Calculated properties

Task: estimate the r2SCAN+rVV10 with HSE06 band edges result for Ir(111) on NaCl(110).
Answer: Φ_Bn 3.11 eV

Task: estimate the r2SCAN+rVV10 with HSE06 band edges result for SrMg2As2(10-11) covered by FePt(101) (remark: this method failed a lab check: a barrier's change between two metals on one substrate).
Answer: Φ_Bn 0.70 eV and Φ_Bp 1.16 eV

Q: What does r2SCAN with hybrid band edges give for a film of a-AlO1.29N0.14 on GaSb (remark: a learned potential made the glass; this method failed its lab check)?
A: The conduction-band edge of AlO1.29N0.14 above that of GaSb is 2.209 eV and the valence-band edge of GaSb above that of AlO1.29N0.14 is 3.754 eV.

Q: What does r2SCAN with HSE06 band edges give for MgPd deposited on ZnO(0001) (remark: this method failed its lab check)?
A: The Φ_Bn is -0.81 eV and the Φ_Bp is 3.31 eV.

Q: What does r2SCAN with HSE06 band edges give for MgY deposited on AlGaN2(10-10) (remark: this method failed its lab check)?
A: The Φ_Bn is 1.80 eV and the Φ_Bp is 2.38 eV.

Task: estimate the r2SCAN+rVV10 with HSE06 band edges result for Fm-3m TaN(100) on F-43m HfPdSn(100) (remark: this method failed a lab check: a barrier's change between two metals on one substrate).
Answer: Φ_Bn 0.14 eV and Φ_Bp 0.44 eV

Task: estimate the r2SCAN+rVV10 with HSE06 band edges result for ML SnSe2 in contact with VS2 (remark: this method failed a lab check: a barrier's change between two contacts, against spectra).
Answer: Φ_Bn 0.453 eV and Φ_Bp 0.982 eV

Q: What does r2SCAN with HSE06 band edges give for RhGa deposited on β-Ga2O3(001) (remark: this method failed its lab check)?
A: The Φ_Bn is 1.37 eV and the Φ_Bp is 2.81 eV.